First-principles data

MACE-MPA-0 (machine-learned potential) predicts that BaHfTi2O7 (#74) has a V/N of 12.6 Å³ per atom.
PBEsol gives hexagonal CdSe ((0001) plane strained biaxially by +1.6%) (remark: without LO-TO splitting) a highest phonon wavenumber at q = 0 (without LO–TO splitting) of 182 cm^-1.